- wurtzite GaN, gallium-site vacancy (VGa), charge -1, spin 1, about Cs symmetry, nucleus: Ga with 4 N at 1.87 to 2.01 Å, 4.68 Å from the atom with the most spin: r²SCAN on HSE06 geometries (remark: the isotropic part lacks core polarization; in a test radical the isotropic part was over 25% off the all-electron value) A_iso(⁶⁹Ga) -9.95 MHz, ⁶⁹Ga anisotropic hyperfine parameter b (A∥ = a + 2b) 0.67 MHz
- β-Ga2O3 (space group C2/m, no. 12), defect pair of a nitrogen-for-oxygen substitution and a nitrogen-for-oxygen substitution (NO–NO), charge +1, spin 1/2, on the O site with 3 Ga at a mean 1.87 Å and the O site with 3 Ga at a mean 1.87 Å, about C2h symmetry, nucleus: Ga with 4 O at 1.83 to 1.86 Å, 4.16 Å from the atom with the most spin, mean of 4 alike: HSE06 (remark: this charge is never the stable one; the isotropic part lacks core polarization) A_iso(⁶⁹Ga) -2.62 MHz, ⁶⁹Ga anisotropic hyperfine parameter b (A∥ = a + 2b) 0.19 MHz
- ZnGaInO4 (space group P2/m, no. 10), defect pair of a fluorine-for-oxygen substitution and a lithium-for-zinc substitution (FO–LiZn), Ga and Zn ordered in rows, charge +1, spin 1/2, on the O site with 3 In and 1 Zn at a mean 2.12 Å, about Cs symmetry, nucleus: Ga with 5 O at 1.85 to 2.09 Å, 1.97 Å from the atom with the most spin, mean of 2 alike: HSE06 (remark: the isotropic part lacks core polarization) A_iso(⁶⁹Ga) -67.0 MHz, ⁶⁹Ga anisotropic hyperfine parameter b (A∥ = a + 2b) -1.03 MHz